formula  space group  case  theory  remark  result
(010)-oriented Al2Ca3Cu4 surface  C2/m, no. 12  terminated by Al2Ca3Cu4 over Al2Ca3Cu4  r2SCAN meta-GGA  -  Δz of surface Al (positive away from the slab center) -0.08 Å; Δz of surface Cu (positive away from the slab center) -0.18 Å
ruthenium diselenide  Pa-3, no. 205  missing ruthenium atom, defect formation energy minimized over growth conditions  r²SCAN with HSE06 band edges  further charges may be stable  formation energy at the VBM for charge state -2 3.53 eV
Ba3ZnGa  Cmcm  -  r²SCAN+rVV10  -  E_exf 37.6 meV/Å²; layer exfoliation energy (ΔE_exf) 126 meV atom⁻¹; Fermi-level DOS of the isolated layer 0.63 per eV per atom; work function of the layer 2.49 eV; layer thickness d (between outermost atomic centres) 7.77 Å
(210)-oriented LaP3Sr3 surface  P2_13, no. 198  terminated by SrLa over P  r²SCAN+rVV10  -  surface energy γ 1.05 J m⁻²
(010)-oriented BrF3RbSb surface  P-1, no. 2  terminated by F over Sb, from the bulk band edges  HSE06 hybrid DFT  -  VBM depth below vacuum 6.56 eV
ZrSiO4  I41/amd  Na migration by the interstitial mechanism, zircon-type, charge +1  HSE06 hybrid DFT  -  ΔEm ([0 0 1] direction) 0.15 eV
Ca2BiO2(AsO4)  Cmc21  Mo on As's site  r²SCAN with HSE06 band edges  -  N_unpaired (q = +1) 0.00; N_unpaired (q = 0) 1; N_unpaired (q = -1) 0.00
(110)-oriented AlCo2V surface  Fm-3m, no. 225  terminated by AlCo2V over AlCo2V  r2SCAN meta-GGA  -  magnetic moment within the atomic spheres of the uppermost Co atoms 1.09 μ_B
4H-silicon carbide  -  titanium interstitial defect  r²SCAN with HSE06 band edges  -  PL band width W(300 K) for hole capture by the +1 state 0.45 eV
Co3Ga2Al  P4/mmm  (110) surface, ending in Co3Ga2Al over Co3Ga2Al  r2SCAN meta-GGA  -  mean tensile surface stress (τ11 + τ22)/2 2.9 N/m
MgCdTe2  Pmn21  (110) surface, ending in MgCdTe2 over MgCdTe2, from the bulk band edges  HSE06 hybrid DFT  -  VBM depth below vacuum 6.05 eV
Ag2Ga2S3Se  C2, no. 5  nitrogen incorporated on the selenium sublattice  HSE06 hybrid DFT  -  ε(0/-) − Ev 0.45 eV; Ec − ε(0/-) 1.58 eV